At the DFT-LDA level, polar orthorhombic (Pca21) HfO2 with Y on 6.25% of the cation sites and compensating vacancies on 1.56% of the O sites ((111) film at -3% biaxial strain, one quasi-random Hf30Y2O63 cell, uniform polarization reversal through the tetragonal structure) (remark: the same calculation in r2SCAN+rVV10 missed its lab check; real films switch at far lower fields) shows an E<sub>c</sub>,int from the path's maximum slope, forward direction of 7.7 MV/cm and a homogeneous-switching coercive field from the path's steepest slope, backward of 7.6 MV/cm.
At the r²SCAN+rVV10 level, polar orthorhombic (Pca21) ZrO2 with Sn on 6.25% of the cation sites ((111) film at +2% biaxial strain, one quasi-random Zr30Sn2O64 cell, uniform polarization reversal with oxygen crossing the cation planes, through Pbcm) (remark: this method missed its lab check; real films switch at far lower fields) shows an E<sub>c</sub>,int from the path's maximum slope, forward direction of 13.8 MV/cm and a homogeneous-switching coercive field from the path's steepest slope, backward of 14.4 MV/cm.